DFT results

- BaSr2Mg3O6 in C2, +3% shear strain between [100] and [010]: HSE06 computed band gap 4.62 eV
- CuSeF in C2/m: HSE06+D3(BJ) computed band gap 0.00 eV
- Zn2Sn2BiAsSb2 in P1, -1.2% uniaxial strain parallel to [001]: r2SCAN (remark: doubtful: so small a gap may close between the k-points) computed band gap 0.08 eV
- TiHf2VO8 in C222, under biaxial strain of +1% in the (100) plane: HSE06 (remark: doubtful) computed band gap 1.89 eV
- SnGeSi4N8 in Pm: r2SCAN computed band gap 3.34 eV
- ScTaFeGe2 in C2/m: r2SCAN computed band gap 0.00 eV
- α-Li3N, +2% (0001) biaxial strain, out-of-plane dimension fixed: r2SCAN+D4 computed band gap 1.44 eV [experimental value: unstrained Li3N (P6/mmm): band gap 2.2 eV (300 K)]
- CrTi3C2N2 in P3m1: TASK computed band gap 0.00 eV
- ZrSe3 in Cmcm, under biaxial strain of -3% in the (010) plane: r2SCAN+rVV10 computed band gap 0.00 eV [experimental value: unstrained ZrSe3 (ZrSe3 type, P21/m): optical gap 1.25 eV]
- CO2 in R-3c, under an applied pressure of 1 GPa: RS-DDH computed band gap 11.54 eV
- MgFeSn2O6 in R3: HSE06 computed band gap 0.00 eV
- NbVO5 in P4/nmm, +2% uniaxial strain parallel to [001]: evGW@r2SCAN computed band gap 4.12 eV